Calculated properties

compound; symmetry; system; functional; remark; result
Li2TlMnBr6; P-1; (100) surface, 20.8 Å film; DFT (PBEsol); -; highest spin moment of any atom 3.839 μ_B
chalcopyrite CuGaS2; -; rhenium dopant on a gallium site, 1 in 8; hybrid DFT (HSE06); doubtful: it includes the strain energy of another functional's geometry; ΔE_sub 3.25 eV
monoclinic NaLiB12C2; Pm; -; DFT (PBEsol); -; total (electronic + ionic) dielectric constant 8.3
tetragonal Mg2SiO4; I41/amd; niobium dopant on a magnesium site, 1 in 8; DFT (LDA); doubtful: it includes the strain energy of another functional's geometry; ΔE_sub 4.72 eV
monoclinic HfZrV2S8; C2/m; -; DFT (r2SCAN); doubtful: it includes the strain energy of another functional's geometry; ΔH_f -1.36 eV/atom
hexagonal Ti6Ga2C; P-62m; niobium dopant on a titanium site (14-fold site), 1 in 18; DFT (r2SCAN); -; electronic density of states near the Fermi level (within about 0.4 eV) 0.733 states/eV per atom
V5Ga3; I-4m2; neutral V vacancy (next to 6 Ga and 6 V), 32-atom cell, V-rich; WC; doubtful: it includes the strain energy of another functional's geometry; ΔE_f 1.68 eV
orthorhombic Ta3MoS6Se2; Imm2; niobium dopant on a tantalum site (next to 4 S and 2 Se), 1 in 6; r²SCAN+D3(BJ); -; "length of lattice vector a 3.323 Å; unit cell dimension b 24.48 Å; unit-cell edge length c 5.756 Å; mean dopant–neighbour distance over the 6 closest atoms 2.500 Å; relative change in volume per atom -0.132 %"
orthorhombic MgAsP; Pna21; -; DFT (r2SCAN); -; "reciprocal of the direction-averaged inverse hole effective mass 0.918 mₑ; Voigt–Reuss–Hill shear modulus 22.10 GPa; E_VRH 58.24 GPa; alloy formation enthalpy from the Pna21 parent compounds MgP2 and MgAs2 22.89 meV atom⁻¹; VRH Poisson's ratio 0.318; polycrystalline longitudinal elastic wave velocity v_l 5.357 km/s"
orthorhombic CaPdO3; Cmcm; nitrogen dopant on an oxygen site (5-fold site), 1 in 30; DFT (r2SCAN); -; "net spin magnetization integrated over the cell 1 μ_B; highest spin moment of any atom 0.722 μ_B"
tetragonal ScCrO4; I41/amd; (110) surface, 7.2 Å film; MACE-MPA-0 (machine-learned potential); -; surface energy σ 0.56 J m⁻²
orthorhombic TaRh2; Cmcm; (010) surface, 11.9 Å film; WC; -; electronic density of states near the Fermi level (within about 0.2 eV) 0.780 states/eV per atom